Task: estimate the PBEsol result for ordered CsI0.5Br0.5 (P4/mmm).
Answer: formation energy from the elements -1.79 eV/atom

Q: What does LDA+U give for ordered Ba0.5Sr0.5TiO3 (Pm) (-3% uniaxial strain parallel to [100]) (remark: doubtful)?
A: The directionally averaged hole effective mass (harmonic mean) is 1.237 m_0.

Q: What does PBE give for HfCr2CN2 (I4/mmm) (under +6.75% shear between [110] and [001]) (remark: not the ground state)?
A: The magnetization M is 0.83 Bohr magnetons per atom.

Task: estimate the PBEsol result for In3P2Sb (Imm2) (under +4.5% shear between [010] and [100]).
Answer: average nearest-neighbor distance 2.588 Å, d_min(P–first shell) 2.551 Å and longest P bond length in the first coordination shell 2.581 Å